dissociation of BiH⁻ into Bi and H⁻ in the gas phase by ωB97M-V//ωB97X-D3(BJ) (remark: not checked against measurements) → dissociation energy at 0 K 2.75 eV
the gas-phase dissociation MoSCl4⁺ (rearranged) → MoSCl3⁺ + Cl by ωB97M-V//ωB97X-D3(BJ) (remark: not checked against measurements; unsure, as CCSD(T) disagrees) → dissociation energy at 0 K 1.45 eV
anion bond dissociation (IrCl⁻ → Cl + Ir⁻, gas phase) by ωB97M-V//ωB97X-D3(BJ) (remark: not checked against measurements; unsure, as CCSD(T) disagrees; includes a large, rough spin-orbit shift; a ground state's spin is unsure) → dissociation energy at 0 K 3.97 eV
gas-phase dissociation AlMe2(NCO)⁻ → AlMe(NCO) + CH3⁻ by ωB97M-V//ωB97X-D3(BJ) (remark: not checked against measurements) → dissociation energy at 0 K 3.90 eV
gas-phase dissociation 4-CF3C6H4NH2⁺ → C6H6N⁺ (SMILES Nc1cc[c]cc1) + CF3, parent molecule: 4-(trifluoromethyl)aniline by ωB97M-V//ωB97X-D3(BJ) (remark: not checked against measurements) → dissociation energy at 0 K 4.45 eV
gas-phase dissociation NiH(dmap)⁺ → NiH⁺ + dmap, dmap: 1-dimethylamino-2-propoxo by ωB97M-V//ωB97X-D3(BJ) (remark: not checked against measurements) → dissociation energy at 0 K 4.18 eV
the gas-phase dissociation Si(OEt)3⁻ → Si(OEt)2 + OEt⁻ by ωB97M-V//ωB97X-D3(BJ) (remark: not checked against measurements) → dissociation energy at 0 K 2.64 eV
removal of one neutral fluorine atom from gaseous MoF₃⁻ to leave MoF₂⁻ by ωB97M-V//ωB97X-D3(BJ) (remark: not checked against measurements; a ground state's spin is unsure) → dissociation energy at 0 K 5.35 eV
reaction TaO₂Cl⁺(g) → TaO₂(g) + Cl⁺(g) by ωB97M-V//ωB97X-D3(BJ) (remark: not checked against measurements) → dissociation energy at 0 K 7.15 eV
gas-phase dissociation HfF4(py)⁺ (in loosely held pieces) → HfF4 + pyridine⁺, py: pyridine by ωB97M-V//ωB97X-D3(BJ) (remark: not checked against measurements) → dissociation energy at 0 K 0.23 eV
the gas-phase dissociation VO2(OH)⁺ → VO(OH)⁺ + O by ωB97M-V//ωB97X-D3(BJ) (remark: not checked against measurements; unsure, as CCSD(T) disagrees; the double hybrid and the other functionals disagree) → dissociation energy at 0 K 2.75 eV
the gas-phase dissociation LaCl2(OMe)⁻ → LaCl(OMe)⁻ + Cl by ωB97M-V//ωB97X-D3(BJ) (remark: not checked against measurements) → dissociation energy at 0 K 5.39 eV
fragmentation of gaseous SnF₂I⁺ to SnFI⁺ and a neutral F atom by ωB97M-V//ωB97X-D3(BJ) (remark: not checked against measurements) → dissociation energy at 0 K 3.12 eV
fragmentation of gaseous BHI⁺ to BI⁺ and a neutral H atom by ωB97M-V//ωB97X-D3(BJ) (remark: not checked against measurements) → dissociation energy at 0 K 4.91 eV
reaction GeH₃Br⁺(g) → GeH₃(g) + Br⁺(g) by ωB97M-V//ωB97X-D3(BJ) (remark: not checked against measurements) → dissociation energy at 0 K 4.98 eV
breakup of free YCl₃(NH₃)⁺ into the NH₃⁺ fragment ion and its neutral partner YCl₃ by ωB97M-V//ωB97X-D3(BJ) (remark: not checked against measurements) → dissociation energy at 0 K 1.54 eV
gas-phase dissociation InH(NMe2)⁻ → InH⁻ + NMe2 by ωB97M-V//ωB97X-D3(BJ) (remark: not checked against measurements) → dissociation energy at 0 K 2.46 eV
breakup of free Zn(NH₂)₂⁺ into the NH₂⁺ fragment ion and its neutral partner Zn(NH₂) by ωB97M-V//ωB97X-D3(BJ) (remark: not checked against measurements) → dissociation energy at 0 K 5.95 eV
gas-phase dissociation MoCl2(NCMe)⁻ → MoCl(NCMe)⁻ + Cl, NCMe: acetonitrile by ωB97M-V//ωB97X-D3(BJ) (remark: not checked against measurements; a ground state's spin is unsure; spin-contaminated) → dissociation energy at 0 K 5.30 eV
the gas-phase dissociation SiF3O⁻ → SiOF2 + F⁻ by ωB97M-V//ωB97X-D3(BJ) (remark: not checked against measurements) → dissociation energy at 0 K 5.26 eV
gas-phase dissociation ZnMe(OiPr)⁻ → ZnMe + OiPr⁻ by ωB97M-V//ωB97X-D3(BJ) (remark: not checked against measurements; the ion is at best metastable) → dissociation energy at 0 K 1.87 eV
gas-phase dissociation MoCl3(OiPr)⁻ → MoCl2(OiPr)⁻ + Cl by ωB97M-V//ωB97X-D3(BJ) (remark: not checked against measurements) → dissociation energy at 0 K 4.09 eV
gas-phase dissociation SiCl2(NHtBu)⁺ → SiCl2 + NHtBu⁺ (rearranged) by ωB97M-V//ωB97X-D3(BJ) (remark: not checked against measurements) → dissociation energy at 0 K 0.79 eV
gas-phase dissociation AlMeI⁺ → AlI + CH3⁺ by ωB97M-V//ωB97X-D3(BJ) (remark: not checked against measurements) → dissociation energy at 0 K 4.53 eV
fragmentation of gaseous RuOF₄⁺ to RuOF₃⁺ and a neutral F atom by ωB97M-V//ωB97X-D3(BJ) (remark: not checked against measurements) → dissociation energy at 0 K 1.70 eV
fragmentation of gaseous SeOBr⁺ to SeO⁺ and a neutral Br atom by ωB97M-V//ωB97X-D3(BJ) (remark: not checked against measurements) → dissociation energy at 0 K 2.28 eV
fragmentation of gaseous FeBr₂(CO)₂⁺ to FeBr(CO)₂⁺ and a neutral Br atom by ωB97M-V//ωB97X-D3(BJ) (remark: not checked against measurements; a ground state's spin is unsure) → dissociation energy at 0 K 1.49 eV
gas-phase dissociation HfCl3(OPh)⁺ → HfCl2(OPh)⁺ + Cl by ωB97M-V//ωB97X-D3(BJ) (remark: not checked against measurements) → dissociation energy at 0 K 3.96 eV
gas-phase dissociation TaMeCl3⁻ → TaMeCl2⁻ + Cl by ωB97M-V//ωB97X-D3(BJ) (remark: not checked against measurements; a ground state's spin is unsure) → dissociation energy at 0 K 4.97 eV
gas-phase dissociation InH2(hmds)⁺ → InH2 + hmds⁺ (rearranged), hmds: bis(trimethylsilyl)amido by ωB97M-V//ωB97X-D3(BJ) (remark: not checked against measurements) → dissociation energy at 0 K 1.38 eV
removal of one neutral iodine atom from gaseous MnI(CO)₃⁻ to leave Mn(CO)₃⁻ by ωB97M-V//ωB97X-D3(BJ) (remark: not checked against measurements; the double hybrid and the other functionals disagree; a ground state's spin is unsure; spin-contaminated) → dissociation energy at 0 K 3.82 eV
reaction SnF₂(NH₂)₂⁺(g) → SnF(NH₂)₂(g) + F⁺(g) by ωB97M-V//ωB97X-D3(BJ) (remark: not checked against measurements) → dissociation energy at 0 K 12.62 eV